{"compound": "ReO2Cl2", "space_group": "I4/mmm, tetragonal", "method": "r²SCAN+rVV10", "maximum atomic magnetic moment μ_max [Bohr magnetons]": 0.25, "μ_0M_s [T]": 0.00, "abs(P(EF)) [%]": 0.0, "magnetic energy difference ΔE = E_other − EFM (lowest-energy other order) [meV per magnetic atom]": -4}
{"compound": "TiTa2AsN", "space_group": "Cmcm", "method": "DFT-PBE", "mass per unit volume [g/cc]": 11.69, "E_hull (compound itself excluded from the hull) [meV/atom]": 80, "cohesive energy per atom [eV atom⁻¹]": 6.81, "density of states at the Fermi energy [per eV per atom]": 0.40}
{"compound": "MnRb2Cl5", "space_group": "Cmcm, orthorhombic", "method": "r²SCAN+U", "remark": "the magnetic order is undecided", "maximum atomic magnetic moment μ_max [Bohr magnetons]": 3.72, "μ_0M_s [T]": 0.19, "magnetic energy difference ΔE = E_other − EFM (lowest-energy other order) [meV per magnetic atom]": 0.0}
{"compound": "TiCrLiO4", "space_group": "Imma, orthorhombic", "method": "hybrid DFT (HSE06)", "computed band-gap energy [eV]": 3.5}